DFT-r2SCAN predicts that Si incorporated on the P sublattice (Si_{P}) in rhombohedral GaIn3PSb3 in R3m, #160 (1/4 substitution) has a substitution energy of 1.2 eV. BEEF-vdW predicts that Sc substituting for Ta in TaNi5 in Cmmm (1 in 6) (remark: doubtful: it includes the strain energy of another functional's geometry) has a substitution energy of -0.3 eV. MACE-MPA-0 (machine-learned potential) predicts that Ni incorporated on the Cu sublattice (Ni_{Cu}) in hexagonal InCu2Mg in P63/mmc, #194 (1/12 substitution) has a substitution energy of -0.2 eV. GAM predicts that Cd incorporated on the Mg sublattice (Cd_{Mg}) (14-fold site) in tetragonal YMg3Ca2 in P4/mmm, #123 (1/12 substitution) has a substitution energy of -0.3 eV. MACE-MPA-0 (machine-learned potential) gives Ge incorporated on the P sublattice (Ge_{P}) (site 3 of 3) in rhombohedral Al3Ga4P7 in R3, #146 (1/21 substitution) a substitution energy of 1.2 eV. DFT-PBEsol gives Rh incorporated on the Ir sublattice (Rh_{Ir}) in Cu3Au-type Ir3Nb (1/24 substitution) a substitution energy of 0.1 eV. DFT-PBEsol predicts that Ag incorporated on the Sr sublattice (Ag_{Sr}) in orthorhombic CuSrO2 in Cmcm, #63 (1/8 substitution) has a substitution energy of 5.7 eV. OFR2 predicts that Cs incorporated on the Ba sublattice (Cs_{Ba}) in orthorhombic SnHgBaS4 in Ama2, #40 (1/4 substitution) (remark: doubtful: it includes the strain energy of another functional's geometry) has a substitution energy of 3.7 eV. DFT-r2SCAN predicts that Sn substituting for Bi in Ca4BiTe2I in I4/mmm (1 in 4) has a substitution energy of 1.8 eV. DFT-PBEsol predicts that S substituting for Te in Y6RhTe2 in P31m (1 in 6) has a substitution energy of -0.2 eV. DFT-HSE06 predicts that P substituting for N in Hf4CN in I41md (1 in 6) (remark: doubtful: it includes the strain energy of another functional's geometry) has a substitution energy of 2.0 eV. r²SCAN+rVV10 gives Mo incorporated on the vanadium sublattice (Mo_{V}) in cubic WV2 in Fd-3m, #227 (1/16 substitution) (remark: doubtful: it includes the strain energy of another functional's geometry) a substitution energy of 0.6 eV. MACE-MPA-0 (machine-learned potential) gives Br incorporated on the O sublattice (Br_{O}) (site 1 of 3) in orthorhombic BiAg2O3 in Pnn2, #34 (1/12 substitution) a substitution energy of 0.0 eV. DFT (LDA) predicts that Ir substituting for Pd (10-fold site) in Ti3Co2Pd2As4 in Pm (1 in 6) (remark: doubtful: it includes the strain energy of another functional's geometry) has a substitution energy of 0.7 eV. DFT (LDA) gives As substituting for Te (site 1 of 4) in WSTe in P1 (1 in 8) (remark: doubtful: it includes the strain energy of another functional's geometry) a substitution energy of 0.4 eV. PBEsol+D3 gives Bi substituting for S (next to 3 Ga) in Ga7AlSe6S2 in P3m1 (1 in 6) (remark: doubtful: it includes the strain energy of another functional's geometry) a substitution energy of 2.3 eV. SCAN+rVV10 gives In substituting for Sn (site 2 of 4) in Sn4GeS4Se6 in P3m1 (1 in 12) (remark: doubtful: it includes the strain energy of another functional's geometry) a substitution energy of 0.3 eV. r²SCAN+SOC gives Zr incorporated on the Y sublattice (Zr_{Y}) in monoclinic AlScY2N4 in C2/m, #12 (1/8 substitution) a substitution energy of -0.5 eV. PET-OMat-S (machine-learned potential) gives Se incorporated on the Cl sublattice (Se_{Cl}) in tetragonal AgLiCl2 in I-42d, #122 (1/16 substitution) a substitution energy of 2.4 eV. DFT-r2SCAN gives B incorporated on the Ge sublattice (B_{Ge}) in chalcopyrite CdGeP2 in I-42d, #122 (1/8 substitution) a substitution energy of 1.1 eV. MACE-MPA-0 (machine-learned potential) predicts that Ru incorporated on the In sublattice (Ru_{In}) in hexagonal GaInS3 in P61, #169 (1/6 substitution) has a substitution energy of 1.8 eV. DFT-PBEsol predicts that Ag incorporated on the Si sublattice (Ag_{Si}) in cubic SiC2N4 in Pn-3m, #224 (1/4 substitution) has a substitution energy of 7.5 eV. DFT-HSE06 gives Pd incorporated on the Si sublattice (Pd_{Si}) (site 3 of 3) in orthorhombic BaSi2 in Pnma, #62 (1/16 substitution) (remark: doubtful: it includes the strain energy of another functional's geometry) a substitution energy of 0.6 eV. DFT-HSE06 predicts that Si incorporated on the Bi sublattice (Si_{Bi}) in rhombohedral GeBi2Te4 in R-3m, #166 (1/8 substitution) (remark: doubtful: it includes the strain energy of another functional's geometry) has a substitution energy of 1.4 eV.